Simulation summary

The neutral hydrogen interstitial in NTiZr2 (space group No. 71) (periodic cell with 36 atoms) was studied in DFT-r2SCAN, where its maximum host-atom displacement equals 0.077 Å. Within MS1, a neutral silicon monovacancy (site 3 of 7) in CSi11 (space group No. 25) (periodic cell with 48 atoms) is found to have a calculated highest occupied to lowest unoccupied eigenvalue gap of 0.000 eV. Cu3SbTe4 (space group No. 121) was studied in r2SCAN+rVV10, where its average DOS within approximately ±0.2 eV of the Fermi level equals 0.290 states/eV per atom. NiO4U (space group No. 74) was studied in DFT-PBEsol, where its highest spin moment of any atom equals 1.457 Bohr magnetons. Ag4AlGa (space group P321) was studied in DFT-PBEsol, where its cell volume per atom equals 16.2 A^3/atom. Within DFT-PBEsol, a neutral arsenic antisite on the antimony site (next to 4 In) in Al2AsIn2Sb3 (space group No. 115) (32-atom host supercell, chemical potentials taken from the elemental phases) is found to have an energy of formation of -0.27 eV. Indium incorporated on the aluminum sublattice (8-fold site) in Al4Ir2RhTi (space group No. 166) (substitution level 1/16) was studied in DFT-r2SCAN (remark: not the ground state), where its average DOS within approximately ±0.4 eV of the Fermi level equals 0.432 states/eV per atom, its spin polarisation of the electronic states near the Fermi level equals 56.63 %, its total magnetic moment per cell equals 7.383 Bohr magnetons and its highest spin moment of any atom equals 1.239 Bohr magnetons. HfSSe (space group No. 8) was studied in r2SCAN+D3(BJ), where its ΔHf equals -1.72 eV/atom. Within DFT-PBEsol, the (100) facet of La2PdRh2 (space group No. 127) (d_slab = 11.0 Å) is found to have a γ_surf of 1.22 J/m^2. AsBiK2Rb4 (space group No. 156) was studied in MACE-MPA-0 (machine-learned potential), where its incompressibility equals 10 GPa. Within DFT-HSE06, the (001) facet of SiSn (space group No. 69) (11.0 Å film with H-terminated surfaces) is found to have a calculated E_gap of 0.50 eV. Mo3WRu10Cu2 (space group Imm2) was studied in DFT-PBEsol, where its cell volume per atom equals 13.6 A^3/atom.